{"compound": "Sr2H2O2ClBr", "space_group": "P3m1, trigonal", "method": "DFT (PBEsol)", "E_onset (α = 10 μm⁻¹) [eV]": 5.592, "reflectance R at λ = 589 nm [%]": 8.708, "real refractive index (589 nm)": 1.837, "imaginary refractive index (589 nm)": 0.000, "real refractive index (193 nm)": 2.575, "imaginary refractive index (193 nm)": 0.519}
{"compound": "K6OSe2", "space_group": "P-3m1, trigonal", "method": "r2SCAN meta-GGA", "E_onset (α = 10 μm⁻¹) [eV]": 3.236, "reflectance R at λ = 589 nm [%]": 12.37, "real refractive index (589 nm)": 2.085, "imaginary refractive index (589 nm)": 0.011, "real refractive index (193 nm)": 1.374, "imaginary refractive index (193 nm)": 1.520}
{"compound": "CeZrS4", "space_group": "P4/mmm, tetragonal", "system": "1 + 1 superlattice", "method": "r2SCAN meta-GGA", "E_onset (α = 10 μm⁻¹) [eV]": 1.376, "reflectance R at λ = 589 nm [%]": 42.67, "real refractive index (589 nm)": 3.361, "imaginary refractive index (589 nm)": 2.106, "real refractive index (193 nm)": 1.970, "imaginary refractive index (193 nm)": 1.491}
{"compound": "aluminium arsenide", "space_group": "P4_2/mnm, tetragonal", "observed": "AlAs (zincblende, F-43m): refractive index 3.2 (298 K)", "method": "r2SCAN+D4", "E_onset (α = 10 μm⁻¹) [eV]": 3.109, "reflectance R at λ = 589 nm [%]": 27.05, "real refractive index (589 nm)": 3.167, "imaginary refractive index (589 nm)": 0.004, "real refractive index (193 nm)": 1.666, "imaginary refractive index (193 nm)": 2.733}
{"compound": "Mg2HgAs2", "space_group": "P3m1, trigonal", "method": "r2SCAN meta-GGA", "E_onset (α = 10 μm⁻¹) [eV]": 1.463, "reflectance R at λ = 589 nm [%]": 43.76, "real refractive index (589 nm)": 4.258, "imaginary refractive index (589 nm)": 1.624, "real refractive index (193 nm)": 1.002, "imaginary refractive index (193 nm)": 2.426}
{"compound": "ScGaN2", "space_group": "Pmc2_1, orthorhombic", "method": "DFT (PBEsol)", "E_onset (α = 10 μm⁻¹) [eV]": 3.618, "reflectance R at λ = 589 nm [%]": 22.20, "real refractive index (589 nm)": 2.782, "imaginary refractive index (589 nm)": 0.000, "real refractive index (193 nm)": 2.093, "imaginary refractive index (193 nm)": 1.935}
{"compound": "CaMgPN3", "space_group": "Cm", "system": "2 + 2 superlattice", "method": "RS-DDH", "remark": "doubtful: differences from other cells or methods may come from unequal k-meshes, smearings or other settings", "E_onset (α = 10 μm⁻¹) [eV]": 5.989}
{"compound": "CaZnP", "space_group": "C2/m, monoclinic", "method": "HSE12", "E_onset (α = 10 μm⁻¹) [eV]": 2.469, "reflectance R at λ = 589 nm [%]": 32.75, "real refractive index (589 nm)": 3.674, "imaginary refractive index (589 nm)": 0.098, "real refractive index (193 nm)": 1.244, "imaginary refractive index (193 nm)": 2.092}